Crystal & Case & Theory & Remark & Result \\
\hline
(CH$_3$)$_3$CNH$_2$* → CH$_3$C(CH$_2$)(CH$_3$)NH$_2$* + H* on Ru(0001) precovered with 7.9 CO/nm² & A = 1.02 nm² & RPBE//rev-vdW-DF2 & - & transition-state destabilization relative to the clean surface, both energies referenced to the gas (positive = less stable) 0.87 eV \\
isolated Sn adatom on the bare GaN(10-10) surface & - & DFT (PBEsol) & the same calculation in r2SCAN+rVV10 missed its lab check on metal adatoms & E$_{ads}$ (vs. isolated atom, negative = bound) -2.865 eV \\
amorphous indium zinc oxide with an atomic In:Zn ratio of 1:5 & In atom (with a share of the trapped electrons; neighbours O at 2.03, 2.26, 2.27 and 2.37 Å; nearest metal Zn at 2.72 Å; 5.41 Å from the defect) at interstitial H (charge -1; as a hydroxyl; nearest metals Zn at 2.4 Å, Zn at 2.4 Å, Zn at 2.6 Å, Zn at 2.8 Å and In at 2.9 Å) & r2SCAN meta-GGA & not checked against measurements; a learned potential made the glass; it may ionize in a larger cell; metals trap two of the electrons, and in HSE06 such forms are almost never as stable as charge +1; without the cell's charged background, about 0.2 eV higher per unit of positive charge; with the core hole its sign may differ & initial-state In 1s binding energy relative to the average for indium in the defect-free film 0.00 eV; initial-state chemical shift of the In 1s XPS binding energy from the same atom's defect-free value -0.24 eV \\
two-HF pathway for W–O cleavage in the WO$_2$(OH)-OWO$_2$OH model of WO$_3$ in aqueous solution & 1 M pre-complexed etchant, +3 explicit H2O, new metal-ligand bond forms first & LC-ωPBE-D3(BJ)/SMD//B3LYP-D4 & this method missed its lab check; the change with temperature is unreliable; the metal has fewer neighbors than in many solids, so may react far more easily than its film; the metal may hold too few waters; ωB97M-V's barriers on metals are below measured ones; forms with a further bridge, which can be much lower, were left out & log10 of the reaction rate per bond in 1/s from the Eyring equation at 80 °C with the preassociated etchant complex at 1 M 5.0 \\
first intermediate in the aqueous oxidation of the Ge-Si bond of GeH2F-SiH3 (a cluster model of SiGe) by HO2⁻ & 3 further explicit waters, etchant at 1 mol/L, multistep oxidation; at this point: adduct & B3LYP-D4/C-PCM & - & Ge–Si distance to the leaving group 2.389 Å; internuclear separation R(Ge–O) of the new bond 2.300 Å; angle between the newly bound group and the leaving group at the reaction center 85 degrees \\
near-interfacial O vacancy in the Al$_2$O$_3$/InP(001) heterostructure (In-terminated substrate) & 0.7 Å into the amorphous Al2O3 from interface 2, the lower cation-terminated (001) face of InP against Al2O3, at a site bonded to 2 Al + 1 In & HSE06 hybrid DFT & one site in one model; a metastable level; this method missed its lab check; includes rebonding & vertical charge transition level above the InP VBM (charge +1 → 0) 0.79 eV; reorganisation energy released in charge state 0 after vertical charge transition from +1 0.76 eV; ΔQ = (Σ m$_i$ ΔR_i²)^½ between charge states +1 and 0 4.4 amu^½ Å \\
O interstitial near where Al$_2$O$_3$ meets the (0001) face of Al$_{0.25}$Ga$_{0.75}$N & 5.9 Å into the Al0.25Ga0.75N from interface 1, the Ga face, (0001), of Al0.25Ga0.75N against Al2O3, bonded to 1 Al + 3 Ga at charge +2, bonded to 1 Al + 2 Ga at charge -2 & HSE06 hybrid DFT & one site in one model; includes a wider rearrangement of the stack; the defect moves or rebonds away from this site; this method missed its lab check & (+2/0) charge transition level above the VBM of Al$_{0.25}$Ga$_{0.75}$N 1.59 eV; E$_C$ − E$_t$ (+2/0, Al$_{0.25}$Ga$_{0.75}$N) 2.12 eV; (+2/0) charge transition level above the VBM of amorphous Al$_2$O$_3$ 1.80 eV; trap depth below the conduction band of amorphous Al$_2$O$_3$, +2/0 transition 3.64 eV \\
bare Mo(110) slab & surface Mo atom (bonded to 10 Mo, and to 2 C of the adsorbate; 0.1 Å above the adsorbate-free surface's top heavy atom; one of 2 alike) beside intact adsorbed SiPh(OMe)3, θ = 0.65 nm⁻² & r²SCAN ΔSCF on r²SCAN+rVV10 geometries & its lab check passed, but had no case like this & Mo 3d5/2 core-level binding energy relative to E$_F$ (calibrated against one experimental peak) 227.75 eV; Mo 3d5/2 BE shift from the substrate signal -0.15 eV; initial-state term of ΔE$_B$(Mo 3d5/2) relative to the substrate line -0.06 eV; final-state (screening) contribution to the Mo 3d5/2 binding energy shift from the substrate line -0.09 eV \\